LDA run on ordered In0.25Al0.75P0.25As0.75 in No. 156, (11-20) face, film thickness 8.1 Å (remark: doubtful: it includes the strain energy of another functional's geometry) finished: surface energy = 0.74 J/m²
GGA-PBEsol run on AgCu3S4Se2Sn2 in No. 1 finished: volume = 21.5 Å³ per atom
r2SCAN+D3(BJ)-ATM run on C4Hf5N2Ta in No. 164, sodium replacing hafnium (site 3 of 3), 1 out of 15 finished: density of states within about 0.4 eV of the Fermi level = 0.179 states/eV per atom
r²SCAN run on Ag2Cd2Pt in No. 8 finished: volume = 17.7 Å³ per atom
PBEsol+D3(BJ) run on Ca2MgSe3 in No. 71 finished: hole mass (harmonic mean over directions) = 0.406 m_e
HSE06 run on Mg4PtSi2 in No. 166, aluminum replacing platinum, 1 out of 4 finished: density of states within about 0.4 eV of the Fermi level = 0.239 states/eV per atom
r²SCAN run on Hf4ZrC4 in I4/m, P substituting for C, 1 in 16 finished: density of states within about 0.4 eV of the Fermi level = 0.282 states/eV per atom
r²SCAN run on Ga2Hf5N3 in No. 166, neutral hafnium interstitial, 40 atoms per supercell, pure elements as reference finished: formation energy = 2.28 eV
HSE06 run on Al4Pt2Ru in No. 166, (10-11) face, film thickness 10.8 Å finished: theoretical band gap = 0.00 eV
rVV10 run on Hf3S2SeTe3 in No. 8, two-dimensional structure, 2-layer-thick film finished: work function = 4.95 eV
LAK run on Ca3Ni7Si2 in No. 166 (remark: doubtful: it includes the strain energy of another functional's geometry) finished: formation energy = -0.27 eV per atom
r2SCAN+D3(BJ)-ATM run on ScAgTe2 in P-3m1, (11-20) surface, 10.4 Å film finished: surface energy = 0.65 J/m²
r2SCAN+D3(BJ) run on ordered SnS1.2Se0.8 in No. 156 finished: lattice constant a = 3.727 Å, lattice constant c = 30.29 Å
r²SCAN run on Co7Pt in No. 225, iron replacing cobalt (next to 12 Co), 1 out of 28 finished: lattice constant a = 7.188 Å, mean distance from the doped site to its 12 nearest neighbours = 2.558 Å, change in volume per atom = 0.299 %
HISS run on GeNdTi in No. 129 finished: net magnetic moment = 1.99 μB per atom
HSE06+D3(BJ) run on PtS4V in No. 12 finished: theoretical band gap = 0.00 eV